First-principles data

When Cu2InAlO4 [C2/m, monoclinic] (with -0.5% equibiaxial strain parallel to (001) in the ordered crystal's frame) is calculated with PBEsol, the cell parameter a is 11.44 angstrom, the unit-cell parameter b is 3.038 angstrom and the lattice constant c is 5.439 angstrom.

When Ag8SO3 [F-43m, cubic] is calculated with r2SCAN+D3(BJ)-ATM (remark: doubtful: the cell and its end members may not have kept one structure), the alloy formation enthalpy from the Pn-3m parent compounds Ag2O and Ag2S is 27.45 meV/atom.

We ran PBE on the (100) facet of B19 MoIr [Pmma, orthorhombic] (8.9 Å slab) and found that its average nearest-neighbor distance ⟨d_NN⟩ is 2.628 angstrom, its slab thickness between the outermost nuclei is 6.594 angstrom and its minimum interatomic distance is 2.616 angstrom.

When the (001) facet of Ti2CrSi6 [C222, orthorhombic] (19.3 Å slab) is calculated with PBE (remark: doubtful), the E_surf is 1.82 J/m2.

When Ge3SiO8 [Pmmm, orthorhombic] is calculated with MACE-MPA-0+D3(BJ) (machine-learned potential), the heat of formation is -2.12 eV/atom.

When SnSb [P4/mmm, tetragonal] is calculated with PBEsol, the electronic density of states near the Fermi level (within about 0.2 eV) is 0.541 states/eV per atom.

We ran MACE-MPA-0 (machine-learned potential) on a neutral Sc-on-In antisite (site 1 of 2) in ScInN2 [P2/m] (24-atom cell, from the pure elements) and found that its E_f is -4.58 eV.

We ran PBE+D3(BJ) on H2CdO2 [P-3m1, trigonal] and found that its static ε_r is 7.9.

When a neutral P(Al) center (next to 1 As and 3 P) in Ga3Al2PAs4 [Cm, monoclinic] (30-atom supercell, referenced to the pure elements) is calculated with MACE-MPA-0 (machine-learned potential), the E_f is 2.51 eV.

When the (11-20) facet of Cu2PBr [R3m, rhombohedral] (3.6 Å slab) is calculated with PBE, the WF is 4.99 eV.

When the (111) facet of bcc Fe [Im-3m, cubic] (14.6 Å slab) is calculated with PET-OMat-S (machine-learned potential), the E_surf is 2.76 J/m2. In the lab, Fe (Im-3m) shows a mean surface energy of 1.95 J/m².

When a neutral V(Ga) center in cubic spinel ZnGa2O4 (28-atom supercell, referenced to the pure elements) is calculated with LDA (remark: doubtful: it includes the strain energy of another functional's geometry), the E_f is 9.79 eV.